Simulation summary

MnCo<sub>2</sub>Ga<sub>3</sub> (P4/mmm) by r2SCAN meta-GGA -> V/N 12.4 A^3/atom
RbNaHg<sub>4</sub> (P6/mmm) by r2SCAN meta-GGA -> V/N 30.6 A^3/atom
CsK<sub>2</sub>AcCl<sub>6</sub> (P2<sub>1</sub>/c) by r²SCAN+rVV10 -> V/N 36.0 A^3/atom
K<sub>4</sub>Ag<sub>3</sub>O<sub>6</sub> (C2/m) by r2SCAN meta-GGA -> V/N 18.6 A^3/atom